Calculated properties

1. ordered Ta2.5Nb1.5CN [P3m1]: r2SCAN+SOC electronic DOS in a window of about ±0.4 eV centered on the Fermi energy 0.369 states/eV per atom
2. Ca2AgIn5 [I4/mmm], neutral H interstitial, 32-atom cell: rev-vdW-DF2 electronic DOS in a window of about ±0.4 eV centered on the Fermi energy 0.447 states/eV per atom
3. ordered Hf0.5Ti0.5Pd2 [Cmmm]: HSE06 electronic DOS in a window of about ±0.4 eV centered on the Fermi energy 0.443 states/eV per atom
4. blue gold (AuIn2), point defect Ag_In, sublattice concentration 1/16: HSE06 electronic DOS in a window of about ±0.4 eV centered on the Fermi energy 0.299 states/eV per atom
5. Mg2Ga [P-62m]: HSE06 electronic DOS in a window of about ±0.4 eV centered on the Fermi energy 0.275 states/eV per atom
6. TiPtSi [P6_3mc]: r2SCAN+SOC electronic DOS in a window of about ±0.4 eV centered on the Fermi energy 0.394 states/eV per atom
7. LaIrCoSi2 [I-4m2], neutral point defect V_Co, 25-atom supercell: PBEsol electronic DOS in a window of about ±0.4 eV centered on the Fermi energy 0.539 states/eV per atom
8. Cu2SnTe3 [Imm2], point defect Pb_Cu, sublattice concentration 1/10: r2SCAN electronic DOS in a window of about ±0.4 eV centered on the Fermi energy 0.261 states/eV per atom